crystal	system	method	remark	log10 of the ratio of the uptake rate on Co(0001) to that on SiO$_2$ at 250 °C
clean Co(0001) surface versus an a-SiO$_2$ surface with 4.1 OH groups per nm²	initial uptake of MoCl5 after the inhibitor bis(dimethylamino)dimethylsilane (100 Pa; a full layer wherever it stays), precursor at 10 Pa	transition-state theory on optB88-vdW//r2SCAN+rVV10 (no better than guessing on published processes)	r2SCAN+rVV10 missed its lab check on sticking probabilities; first steps on ideal surfaces, not a film's selectivity; one patch of a glass that a learned potential made; the slab has a lower form; this approach missed its lab check on selectivity	6.6